Simulation summary

MACE-MPA-0 (machine-learned potential) run on K4TiO4 (P-1) finished: formation energy per atom = -2.2 eV per atom
PBE run on InAlPSb (Pm) finished: formation energy per atom = -0.2 eV per atom
PBEsol run on C15 LaPt2 (Fd-3m) finished: formation energy per atom = -1.1 eV per atom
r2SCAN run on NiCu9 (P-6m2) finished: formation energy per atom = 0.0 eV per atom
SCAN run on Hf5N5S2 (C2/m) (remark: doubtful: it includes the strain energy of another functional's geometry) finished: formation energy per atom = -1.8 eV per atom
r2SCAN run on Sn2Si2Ge3C (Cm) (remark: doubtful: it includes the strain energy of another functional's geometry) finished: formation energy per atom = 0.4 eV per atom
PBE run on In5GaTe5Se, two-dimensional (2D) nanosheet (remark: doubtful: it includes the strain energy of another functional's geometry) finished: formation energy per atom = -0.4 eV per atom
PW91 run on LiSbSeS (Pm) finished: formation energy per atom = -0.6 eV per atom
MACE-MPA-0 (machine-learned potential) run on Ag6AsPO8 (P23) finished: formation energy per atom = -1.0 eV per atom
r²SCAN+rVV10 run on tungstenite (WS2) (P63/mmc) finished: formation energy per atom = -1.0 eV per atom [experiment: formation enthalpy -62 kcal/mol (298 K)]
SevenNet-0 (machine-learned potential) run on HfSn3O8 (Cmmm) finished: formation energy per atom = -2.1 eV per atom
PET-OMAD-S (machine-learned potential) run on HfZrNbN3 (Imm2) finished: formation energy per atom = -1.7 eV per atom